ordered Hf0.5Zr0.5O2 [P21], Pt_{i}, ordered alloy / G0W0 from r2SCAN + r2SCAN relaxation energies (remark: a lower state may be missing; spin-orbit coupling matters here, and is left out; less sure for a partly filled d or f shell; the host's gap may be too narrow; not converged with the cell's size; not checked against measurements) / (+2/0) defect level above the top of the valence band 2.92 eV
clean RuAl(110) slab, Cl atom (bonded to Al and 2 Ru of the surface) of reacted TaCl5 (split into Cl4Ta (on Al and Ru) and Cl (on Al and Ru)), θ = 1.00 nm⁻² / PBEsol ΔSCF on r2SCAN+rVV10 geometries (remark: not checked against measurements; other products may be lower) / ΔEB(Cl 2p3/2) + Φ(adsorbate-free surface), relative to the average over 5 Cl bonded to Ta in gaseous TaCl5 -2.17 eV
α-Al2O3 [R-3c], Cl on O's site next to a vacancy of Al, in its lowest form at each charge / DFT-r2SCAN (remark: the spin is unsure; not checked against measurements) / (0/−1) defect level above the top of the valence band 0.67 eV / pressure coefficient of ε(0/-1) − EV 4 meV/GPa / pressure coefficient of the energy separation from the (0/-1) level up to the CBM 46 meV/GPa
Si(100)-(2×1), with one Cl on each dimer atom, etch step (*Si)2(*SiCl)SiCl + HCl(g) → (*Si)(*SiCl)SiCl2 + *SiH (HCl breaking the Si-Si back bond; doped with As; As in place of a subsurface Si, two bonds from the site), 1.18 nm² cell / HSE06-D3(BJ)//r2SCAN+rVV10 (remark: a state is metallic, and so sensitive to the k-mesh; its electronic state is in doubt; its k-points omit Γ, so the gap may be too wide) / calculated energy gap Eg of the thin slab with its surface states prior to the reaction 0.00 eV
gas-phase oxidative-addition pathway from Rh(CH2CHCH2)(CO) + SiH2Cl2 to Rh(CH2CHCH2)(SiH2Cl)Cl(CO) / r2SCAN-D4//ωB97X-D3(BJ) (remark: the same calculation in ωB97M-V missed its lab check on transition metals' reaction enthalpies; an atom bridges the metal and another atom in the product) / enthalpy of reaction at 298 K -118.0 kJ mol⁻¹
reaction Ru(tmm)(CO)3(g) + 4 O3(g) → Ru(s) + 5 CO2(g) + 2 CO(g) + 3 H2O(g), tmm: trimethylenemethane / rev-vdW-DF2 (remark: this method missed its lab check, putting depositions too far uphill) / reaction energy (electronic) -29.21 eV / reaction Gibbs energy at 200 °C with all gaseous species at partial pressures of 1 bar -32.39 eV / reaction Gibbs energy at 300 °C with all gaseous species at partial pressures of 1 bar -33.07 eV / reaction Gibbs energy at 400 °C with all gaseous species at partial pressures of 1 bar -33.74 eV
an O vacancy near the interface of HfO2 on Ge(001), 0.4 Å into the amorphous HfO2 from interface 1, the upper (001) face of Ge against HfO2, total charge +2, reaction: H in the O vacancy + H on a nearby anion → the vacancy + H2 / DFT-HSE06 (remark: one path at one site in one model; the vacancy has moved by the end; not checked against measurements) / reverse activation energy 0.76 eV / reaction energy (negative = exothermic) 0.88 eV
aqueous conversion of [Ba(NO3)(OH)(H2O)7] (roughly tricapped trigonal prismatic, singlet, ligand bound by 1 O) to [Ba(NO3)(OH)(H2O)6] (dodecahedral, singlet, ligand bound by 1 O), balanced by liquid water; ligand, in any protonation state: nitrate / LC-ωPBE-D3(BJ)/SMD//B3LYP-D4 with no outer waters (remark: not checked against measurements) / standard Gibbs energy difference (products − reactants) at 25 °C -2.7 kJ mol⁻¹
GaP [F-43m], Li interstitial at the P-core Lomer dislocation, Burgers vector 1/2⟨110⟩, line along ⟨110⟩, glide plane (001), core structure: 5/7 ring, one defect per 15.4 Å of line / DFT-r2SCAN (remark: the crystal between the cell's cores is strongly sheared) / dNN(Li), bulk, q = +1 2.39 Å / Löwdin charge of Li in the bulk, charge state +1 0.77 e
Zn-Zr co-doped wurtzite AlN with 8.33% Zn and 8.33% Zr on the cation sites, (0001) epitaxial film, biaxial strain of -3%, alloy modelled by one Al40Zn4Zr4N48 SQS, spatially uniform P reversal passing through hexagonal BN-like layers / HSE06 on r2SCAN+rVV10 geometries (remark: not checked against measurements) / energy barrier for polarization reversal 577.3 meV per formula unit
amorphous InGaZnO4, Ga atom (with a share of the trapped electrons; neighbours O at 1.85, 1.85 and 2.03 Å; nearest metal Ga at 2.49 Å; 1.55 Å from the defect) at an O vacancy holding one H (charge -1; as H on metal; the missing O was bonded to 2 Ga and 1 Zn; nearest metals Ga at 1.5 Å, Ga at 1.5 Å, Zn at 2.0 Å, Zn at 3.8 Å and In at 3.8 Å) / DFT-r2SCAN (remark: a learned potential made the glass; metals trap two of the electrons, and in HSE06 such forms are almost never as stable as charge +1) / increase in s-electron count within the atomic sphere relative to the same atom without the defect 0.11
C-type Y2O3, Hf_{Y}–Ca_{Y} complex, charge +1, spin 1/2, on the Y site with 6 O at a mean 2.28 Å and the Y site with 6 O at a mean 2.28 Å, about C1 symmetry, nucleus: Ca with 6 O at 2.34 to 2.51 Å, part of the defect, 2.51 Å from the atom with the most spin / DFT-HSE06 (remark: the isotropic part lacks core polarization) / isotropic ⁴³Ca hyperfine coupling a 0.70 MHz / anisotropic ⁴³Ca hyperfine constant b (A∥ = a + 2b) -0.55 MHz
ZrC [Fm-3m], Ag on Zr's site, rich limits set by the pure elements or spontaneous vacancies, ignoring other compounds / DFT-r2SCAN (remark: not checked against measurements) / heat of solution of bulk silver at the Zr-rich limit 6.55 eV / heat of solution of bulk silver at the C-rich limit 5.41 eV
P segregated to the coincidence interface between Cu(111) and Al-terminated wurtzite AlN(0001), solute in place of Cu, 1.3 Å away from the interface plane, areal density one solute per 0.72 nm², 13:9 cell matching, rotation angle 13.9°, AlN in-plane strains of -2.2% and -2.2% / DFT-r2SCAN (remark: not checked against measurements; an idealized interface, with no sites tried inside the AlN) / segregation energy relative to a substitutional site in bulk Cu (negative = favorable segregation) -0.89 eV
NH3 on F-precovered Ir(211) (12.8 F/nm²), periodic surface cell of 1.09 square nanometres / RPBE//rev-vdW-DF2 (remark: the same calculation in rev-vdW-DF2 missed its lab check on clean surfaces; the layer rearranges into a higher form than its reference, and a lower one may exist) / adsorption energy ΔE_ads (exothermic negative) -1.54 eV / shift in adsorption energy vs. the clean surface (positive if weaker) -0.59 eV
a Si dangling bond (backed by one Ge, one O and one Si) with As in place of the Si near the interface of HfO2/SiO2 on Si0.5Ge0.5(001) strained to Si, 0.6 Å into the Si0.5Ge0.5 from interface 1, the upper (001) face of Si0.5Ge0.5 against SiO2 / HISS (remark: one site in one model; one charge is only metastable; the same calculation in HSE06 missed its lab check) / thermodynamic charge-state transition energy (0/-1) from the valence band top of Si0.5Ge0.5 1.39 eV / thermodynamic charge-state transition energy (0/-2) from the valence band top of Si0.5Ge0.5 1.23 eV / thermodynamic charge-state transition energy (-1/-2) from the valence band top of Si0.5Ge0.5 1.06 eV
unsupported (100) nanosheet comprising 6 cationic layers of orthorhombic Pbcn-ZrO2, 5.0 x 5.6 x 5.2 Å reference cell for hkl, uncovered surfaces / r2SCAN+rVV10 (remark: not checked against measurements; the Pbcn crystal isn't quite a minimum; it may have no barrier to the lower form; only metastable) / interlayer spacing between cation layers 1 and 2 (numbered from the surface, averaged over both faces) 2.476 Å / interlayer spacing between cation layers 2 and 3 (numbered from the surface, averaged over both faces) 2.546 Å / interlayer spacing between cation layers 3 and 4 (numbered from the surface, averaged over both faces) 2.516 Å
monoclinic HfO2, Ta_{Hf}–C_{O} complex, charge 0, spin 1/2, on the O site with 4 Hf at a mean 2.20 Å, about C1 symmetry, nucleus: O with 3 Hf at 2.14 to 2.24 Å and 1 Ta at 2.22 Å, 2.53 Å from the atom with the most spin / DD-PBE0 on HSE06 geometries (remark: this charge is never the stable one) / isotropic part of the ¹⁷O hyperfine tensor -26.8 MHz / A_dip(¹⁷O) (A∥ = A_iso + 2A_dip) -10.0 MHz / eQV_zz/h at the ¹⁷O nucleus -1.47 MHz / local spin population from Voronoi analysis 0.062 electrons
zinc blende GaN co-doped with 8.33% Mg and 8.33% Sn on the cation sites, 0 GPa, Ga40Mg4Sn4N48 quasirandom supercell, single configuration / DFT-PBEsol (remark: the same calculation in HSE06 missed its lab check) / calculated energy gap (counting any defect levels) 1.10 eV
(100) surface of TiN, bare before 1.4 N per nm² were replaced by O, recoil ejection of Ti from the surface, kick along the outward normal to Ti, 4 Ti-N and 1 Ti-O bonds to the surface, 0.20 Å below the highest atom, 0.71 nm² cell at 0 K, one trajectory at 8.854 eV recoil / r2SCAN molecular dynamics / magnetic moment from the spin density inside the Ti's atomic spheres at a simulation time of 9.01 fs 0.80 Bohr magnetons / magnetic moment from the spin density inside the Ti's atomic spheres at a simulation time of 18.96 fs 1.25 Bohr magnetons / magnetic moment from the spin density inside the Ti's atomic spheres at a simulation time of 28.37 fs 1.61 Bohr magnetons / magnetic moment from the spin density inside the Ti's atomic spheres at a simulation time of 42.15 fs 1.93 Bohr magnetons / magnetic moment from the spin density inside the Ti's atomic spheres at a simulation time of 58.84 fs 2.28 Bohr magnetons / magnetic moment from the spin density inside the Ti's atomic spheres at a simulation time of 81.29 fs 2.42 Bohr magnetons
the gas-phase protolysis ZrF3I + HI → ZrF2I2 + HF / transition-state theory with Eckart tunneling on ωB97M-V//ωB97X-D3(BJ) (remark: this method missed its lab check on rates) / high-pressure-limit log₁₀(reaction efficiency per collision) at 100 °C -9.2 / high-pressure-limit log₁₀(reaction efficiency per collision) at 200 °C -8.1 / high-pressure-limit log₁₀(reaction efficiency per collision) at 300 °C -7.3 / high-pressure-limit log₁₀(reaction efficiency per collision) at 400 °C -6.8
AlN with dual cation substitution by Ga (16.7%) and Lu (16.7%) in the layered-hexagonal (h-BN-type) phase, layers held planar, 0 GPa, Al32Ga8Lu8N48 quasirandom supercell, single configuration / DFT (LDA) (remark: the same calculation in HSE06 missed its lab check) / calculated energy gap (counting any defect levels) 2.30 eV
parallel bilayer of GaSe-type AlSe on SnS2 with its upper layer shifted 1/6 of the cell's long diagonal from AbC CaaC stacking, sites lettered bottom to top, anions in capitals, strained to a common lattice, AbC AbbA at 1/3 / r2SCAN+rVV10 (remark: not checked against measurements) / energy relative to AbC AbbA stacking 42.41 meV per unit cell / interlayer distance between facing atomic planes 3.589 Å / electrostatic potential difference (vacuum above minus vacuum below) 38.0 mV
inward diffusion of N at the Al-terminated γ-TiAl(110) surface, indices of the four-atom cell, the most weakly bound atom of an adsorbed layer of 4.4 N atoms/nm² (3 per cell), with the others left on the surface, from its most stable site on the surface to that up to 2.15 Å deep / rev-vdW-DF2 + harmonic transition-state theory (remark: not checked against measurements; the shallow and deep sites lie at nearly one depth) / common logarithm of the first-order rate constant (s⁻¹) at 200 °C 6.3 / common logarithm of the first-order rate constant (s⁻¹) at 300 °C 7.5 / common logarithm of the first-order rate constant (s⁻¹) at 400 °C 8.4